hybrid DFT (HSE06) run on YCu4Zn2 (I4/mmm), neutral Cu vacancy (VCu), 28-atom cell, chemical potentials of the pure elements (remark: doubtful: it includes the strain energy of another functional's geometry) finished: formation enthalpy = 0.7 eV
MS0 run on GeSi4C4Sn (I-4), neutral Si vacancy, 40-atom cell, from the pure elements (remark: doubtful: it includes the strain energy of another functional's geometry) finished: formation enthalpy = 3.9 eV
DFT (PBEsol) run on zinc blende ZnPo, neutral Po vacancy (VPo), Po-rich case, periodic cell with 32 atoms finished: formation enthalpy = 2.6 eV
hybrid DFT (HSE06) run on Au8Cu4Bi (C2/m), neutral Bi-on-Au antisite (site 2 of 4), 26-atom cell, from the pure elements (remark: doubtful: it includes the strain energy of another functional's geometry) finished: formation enthalpy = 0.3 eV
mBEEF run on ZrPdAg (P63/mmc), neutral Zr-on-Pd antisite (ZrPd), 36-atom cell, chemical potentials of the pure elements (remark: doubtful: it includes the strain energy of another functional's geometry) finished: formation enthalpy = 2.6 eV
r2SCAN+SOC run on LiSn2BiSe4 (P2/m), neutral Bi-on-Li antisite (BiLi), 32-atom cell, chemical potentials of the pure elements (remark: doubtful: it includes the strain energy of another functional's geometry) finished: formation enthalpy = 2.4 eV
optB88-vdW run on MgPt2Ga (I4/mmm), neutral Ga vacancy, 32-atom cell, from the pure elements (remark: doubtful: it includes the strain energy of another functional's geometry) finished: formation enthalpy = 0.9 eV
TPSS run on Mg9In2Sn (P4/mmm), neutral native In interstitial (In_i), 24-atom cell, chemical potentials of the pure elements (remark: doubtful: it includes the strain energy of another functional's geometry) finished: formation enthalpy = 2.6 eV
DFT (LDA) run on TiNbW2N4 (Pmm2), neutral W vacancy (site 2 of 2), 32-atom cell, from the pure elements (remark: doubtful: it includes the strain energy of another functional's geometry) finished: formation enthalpy = -0.2 eV
MACE-MPA-0 (machine-learned potential) run on Mg3S2Se (Cc), neutral Se-on-Mg antisite (SeMg) (site 1 of 3), 48-atom cell, chemical potentials of the pure elements finished: formation enthalpy = 4.5 eV
r2SCAN+rVV10 run on OsClBr3 (Cc), neutral Os vacancy (VOs), 30-atom cell, chemical potentials of the pure elements finished: formation enthalpy = 1.2 eV
PET-OMat-S (machine-learned potential) run on CsMg2Zn2As3 (P-4m2), neutral native Cs interstitial (Cs_i), 32-atom cell, chemical potentials of the pure elements finished: formation enthalpy = 4.8 eV